Q: What does HSE06 on r2SCAN geometries give for an H atom (of a hydroxyl; nearest O at 0.988 and 1.72 Å; its O has Zn at 2.07 Å (which has 5 O), Zn at 2.09 Å (5 O), In at 2.26 Å (7 O)) at interstitial H (charge +1; as a hydroxyl; nearest metals Zn at 2.2 Å, Zn at 2.4 Å, Zn at 2.7 Å, In at 2.7 Å and In at 2.9 Å) in amorphous InGaZnO4 (remark: such values missed their lab check, which had only other elements; a learned potential made the glass)?
A: The ²H quadrupole coupling C_Q (eQV_zz/h) is 0.224 MHz and the η_Q is 0.03.

Task: estimate the HSE06 result for the Ru_i defect in monoclinic HfO2 (net spin 1 μB at charge -1 and 0 μB at charge -2) (remark: one charge is never the lowest (negative U); such values missed their lab check).
Answer: Franck–Condon shift d_FC in charge state -1, from the geometry of charge state -2 0.98 eV, Huang–Rhys factor S for relaxation in charge state -1 from the geometry of charge state -2 27, effective vibrational energy ħΩ of the charge -1 state along the -1/-2 configuration coordinate 29 meV, Franck–Condon shift d_FC in charge state -2, from the geometry of charge state -1 0.95 eV, Huang–Rhys factor S for relaxation in charge state -2 from the geometry of charge state -1 27 and effective vibrational energy ħΩ of the charge -2 state along the -1/-2 configuration coordinate 29 meV

Q: What does ωB97M-V without VV10//ωB97X-D3(BJ) give for gaseous TaCl3(OtBu) (name: (tert-butoxo)trichlorotantalum) (remark: not checked against measurements)?
A: The electronic contribution to the mean static polarizability is 20.9 Å³.

Q: What does r2SCAN on r2SCAN+rVV10 geometries give for a Ru atom (bonded to 7 C, and to 2 Ru of the surface) of intact adsorbed tricarbonyl(1,3-cyclohexadiene)ruthenium on adsorbate-free Ru(0001) (coverage 0.99 per nm²) (remark: at best metastable, as a reacted form is lower)?
A: The initial-state Bader charge of Ru (no core hole) is 0.67 e, the Bader atomic charge q(Ru) in the core-hole final state, hole charge counted is 0.27 e and the number of electrons gained by the adsorbate on core-hole formation from Bader analysis, which overestimates the charge transfer is 0.93.

Q: What does PBEsol ΔSCF on r2SCAN+rVV10 geometries give for a C atom (in C2H6NSi; bonded to 3 H and N; one of 2 alike) of reacted SiH3(NMe2) (split into C2H6NSi (on Rh) and 3 × H (on Rh)) on adsorbate-free Rh(111) (coverage 1.01 per nm²) (remark: its lab check passed, but had no case like this; other products may be lower; the hole is probably overscreened in this small cell; a charge-transfer final state, so the main line may lie higher)?
A: The C 1s XPS peak position on a Fermi-referenced binding-energy scale calibrated with one measured line is 285.73 eV.

Q: What does r2SCAN+rVV10 give for the reaction Mo(CO)6 → Mo(CO)5* + CO* at a full inhibitor layer of C6H6 (bound by C6H6 → C6H5* + ½ H2; 2.6 per nm²) on bare Mo(110) (1.54 nm² cell) (remark: the inhibitors move aside, over an unknown barrier)?
A: The shorter reacting Mo-C distance at the transition state is 2.17 Å, the longer of the two Mo-C distances involved in the reaction at the transition state is 2.98 Å and the transition-state Mo–Mo distance between the reacting atoms is 3.02 Å.

Q: What does RPBE//rev-vdW-DF2 give for PH3 adsorbed on Si-terminated tetragonal MoSi2(112) (remark: the same calculation in rev-vdW-DF2 missed its lab check)?
A: The ΔE_ads (negative for stable adsorption) is -0.24 eV.

Task: estimate the r2SCAN+rVV10 result for the reaction Te (adatom) + P (top layer) → Te (top layer) + P (adatom) (an adatom's exchange into the top layer) on unpassivated clean GaP(110) surface (1.25 nm² cell) (remark: not checked against measurements).
Answer: reaction energy ΔE 0.80 eV and reaction energy for forming the product at the most favorable site found 0.56 eV